First-principles data

crystal, symmetry, system, theory, remark, result
tetragonal Y2Pt2Bi, P4/mbm, "point defect Hf_Y, on 1 of 12 sublattice sites", r2SCAN+SOC, doubtful, density of states within about 0.4 eV of the Fermi energy 0.405 states/eV per atom
tetragonal SrPt2Cd4, P42/mnm, "point defect Ir_Pt, on 1 of 8 sublattice sites", r2SCAN+rVV10, -, density of states within about 0.4 eV of the Fermi energy 0.360 states/eV per atom
Th3P4-type La3Se4, -, "point defect P_Se, 6.25% P doping", DFT (PBEsol), -, density of states within about 0.4 eV of the Fermi energy 0.626 states/eV per atom
monoclinic Fe11Si, C2/m, "point defect Os_Fe (site 1 of 5), on 1 of 33 sublattice sites", SevenNet-l3i5 (machine-learned potential), -, substitution energy E_sub 1.01 eV
SrCaRhAgN, Pmmm, -, RPA@r2SCAN, -, ΔH_mix relative to Ca2RhAgN (P4/mmm) and Sr2RhAgN (P4/mmm) 15.56 meV atom⁻¹
monoclinic Ba2YInAg2S2Se4, C2/m, -, DFT (PBEsol), doubtful, static k value 22.5
monoclinic Nb5TiC6, C2/m, -, DFT (r2SCAN), -, average volume per atom 11.1 Å3/atom
enargite Cu3AsS4, -, "point defect Mg_As, 12.5% Mg doping", DFT (r2SCAN), -, "unit-cell edge length a 7.380 Å; cell length b 6.412 Å; unit-cell parameter c 6.147 Å; doped-site bond distance d_avg, averaged over the 4 nearest neighbours 2.395 Å; volumetric strain based on volume per atom 0.478 %"
W3MoS2Se4Te2, P3m1, "As substituting for Se (site 3 of 4), 1 in 12", EV93, doubtful, net spin magnetisation per cell 0.236 μ_B; highest spin magnetic moment among all atomic sites 0.031 μ_B
hexagonal NbPtCu, P-6m2, "(11-20)-oriented surface, 4.3 Å thin film", BEEF-vdW, -, density of states within about 0.2 eV of the Fermi energy 1.060 states/eV per atom
rhombohedral Na3TeF, R-3m, "point defect Sb_Te, on 1 of 7 sublattice sites", DFT (r2SCAN), -, substitution energy E_sub 2.68 eV
tetragonal Ba4BiSe2, I41/amd, "point defect I_Se, on 1 of 8 sublattice sites", r2SCAN+SOC, -, density of states within about 0.4 eV of the Fermi energy 0.667 states/eV per atom